InGa5P3As3 (space group Cm); PBEsol; volume 22.2 A^3/atom